{"formula": "Mg3AlB6O", "sg": "R3m", "case": "(0001) face", "xc": "DFT (r2SCAN)", "surface formation energy [J/m2]": 1.98}
{"formula": "Sn4GePI", "sg": "Fdd2", "case": "(001) face", "xc": "DFT (r2SCAN)", "surface formation energy [J/m2]": 0.42}
{"formula": "Zr5Al3C", "sg": "P63/mcm", "case": "(21-30) surface", "xc": "DFT (r2SCAN)", "surface formation energy [J/m2]": 1.86}
{"formula": "ordered Cs1.5Rb0.5Te1.5S1.5", "sg": "P1", "case": "(1-10) face", "xc": "r2SCAN+rVV10", "surface formation energy [J/m2]": 0.26}
{"formula": "MgBeS2", "sg": "I-42d", "case": "(101) face", "xc": "DFT (r2SCAN)", "surface formation energy [J/m2]": 0.78}
{"formula": "BeAl2Se4", "sg": "Fd-3m", "case": "(111) face", "xc": "DFT-PBEsol", "remark": "may be polar", "surface formation energy [J/m2]": 0.86}
{"formula": "Tl2CdSiTe4", "sg": "I-42m", "case": "(110) face", "xc": "DFT (r2SCAN)", "remark": "may be polar", "surface formation energy [J/m2]": 0.45}
{"formula": "Cu3Si2", "sg": "R-3m", "case": "(10-11) face", "xc": "DFT (r2SCAN)", "surface formation energy [J/m2]": 1.00}
{"formula": "LiMgPt6", "sg": "Fm-3m", "case": "(110) face", "xc": "DFT (r2SCAN)", "surface formation energy [J/m2]": 1.80}
{"formula": "Pb4Sn2TaAsO13", "sg": "Pc", "case": "(100) face", "xc": "DFT (r2SCAN)", "surface formation energy [J/m2]": 0.91}
{"formula": "ordered CdGeAs0.5P1.5", "sg": "C2", "case": "(201) face", "xc": "DFT (r2SCAN)", "surface formation energy [J/m2]": 0.70}
{"formula": "Mg4MnTe4S", "sg": "I-4", "case": "(310) surface", "xc": "r2SCAN+rVV10", "surface formation energy [J/m2]": 0.61}
{"formula": "KNbO2F2", "sg": "Pbcm", "case": "(120) surface", "xc": "DFT (r2SCAN)", "surface formation energy [J/m2]": 0.41}
{"formula": "Ca5Ga2Sb6", "sg": "Pbam", "case": "(041) face", "xc": "DFT (r2SCAN)", "surface formation energy [J/m2]": 0.57}
{"formula": "RbAg2Au3", "sg": "P6/mmm", "case": "(20-21) face", "xc": "DFT (r2SCAN)", "surface formation energy [J/m2]": 0.63}
{"formula": "K2Cu3Se3", "sg": "Cmc21", "case": "(130) face", "xc": "r2SCAN+rVV10", "remark": "perhaps lowered by a distortion", "surface formation energy [J/m2]": 0.31}
{"formula": "PON", "sg": "R32", "case": "(10-11) face", "xc": "DFT (r2SCAN)", "surface formation energy [J/m2]": 1.00}
{"formula": "NaBiSe2", "sg": "P41212", "case": "(101) face", "xc": "r2SCAN+rVV10", "surface formation energy [J/m2]": 0.38}
{"formula": "Zr2NbC3", "sg": "P63/mmc", "case": "(10-10) surface", "xc": "DFT (r2SCAN)", "surface formation energy [J/m2]": 2.26}
{"formula": "Pd3CuZn5", "sg": "I4mm", "case": "(112) face", "xc": "DFT (r2SCAN)", "surface formation energy [J/m2]": 1.31}
{"formula": "V2O5", "sg": "P4", "case": "(101) surface", "xc": "r2SCAN+rVV10", "remark": "may be polar", "surface formation energy [J/m2]": 0.49}
{"formula": "CaPt2Si2", "sg": "I4/mmm", "case": "(101) face", "xc": "DFT (r2SCAN)", "remark": "perhaps lowered by a distortion", "surface formation energy [J/m2]": 1.09}
{"formula": "Ag3In8Ga", "sg": "P422", "case": "(112) surface", "xc": "DFT (r2SCAN)", "surface formation energy [J/m2]": 0.50}
{"formula": "CsRb2Hf3Ge3TaO16", "sg": "Cmc21", "case": "(111) face", "xc": "DFT (r2SCAN)", "surface formation energy [J/m2]": 0.77}
{"formula": "CdZnSb3As", "sg": "P41", "case": "(001) surface", "xc": "DFT (r2SCAN)", "surface formation energy [J/m2]": 0.28}
{"formula": "Ac2S3", "sg": "R-3c", "case": "(01-12) face", "xc": "DFT (r2SCAN)", "surface formation energy [J/m2]": 0.52}
{"formula": "orthorhombic Bi2SiO5", "sg": "Cmc21", "case": "(310) face", "xc": "DFT (r2SCAN)", "surface formation energy [J/m2]": 0.68}
{"formula": "CaY3O2N2", "sg": "I4/mmm", "case": "(100) face", "xc": "DFT (r2SCAN)", "surface formation energy [J/m2]": 1.04}
{"formula": "CdBe2Te3", "sg": "Cmc21", "case": "(100) face", "xc": "r2SCAN+rVV10", "surface formation energy [J/m2]": 0.44}
{"formula": "NF3", "sg": "I-43m", "case": "(100) face, alternative termination", "xc": "r2SCAN+rVV10", "surface formation energy [J/m2]": 0.09}
{"formula": "BeGa2ThN4", "sg": "P3121", "case": "(10-18) face", "xc": "DFT (r2SCAN)", "surface formation energy [J/m2]": 1.68}
{"formula": "Ta7Mo2Ga3", "sg": "P42/mmc", "case": "(213) face", "xc": "DFT (r2SCAN)", "surface formation energy [J/m2]": 2.19}